Calculated properties

compound, system, method, remark, log10 of the reverse reaction rate per site in s⁻¹ at unit coverages and 300 °C
MoO2(C2H5)I* dissociation into MoO2I* and C2H5* on Mo(110), -, harmonic transition-state theory on r2SCAN+rVV10//rev-vdW-DF2, the same calculation in rev-vdW-DF2 missed its lab check on barriers; a bond is so stretched that an adsorbate may be little more than its pieces, 4.1
elementary step CCN(ads) → CN(ads) + C(ads) on tetragonal MoSi2(112) with Si termination, -, harmonic transition-state theory on optB88-vdW//rev-vdW-DF2, the same calculation in rev-vdW-DF2 missed its lab check on barriers; the surface itself rearranges, 4.7
the reaction Ru(EtCp)(dmpd)* + O* → Ru(dmpd)* + cyclo[C(CH2CH3)(O)CHCHCHCH]* on Ru(0001), "dmpd: 2,4-dimethylpentadienyl", harmonic transition-state theory on RPBE//rev-vdW-DF2, "a lower path, on which other bonds change too, may exist; only an estimate, as no saddle converged", -9.9
the reaction SiCl2I* → SiClI* + Cl* on Si-terminated C49-TiSi2(021) (axes a < c < b), -, harmonic transition-state theory on RPBE//rev-vdW-DF2, "the barrier may be far too high, as the path may not begin at the reactant's lowest pose", 2.1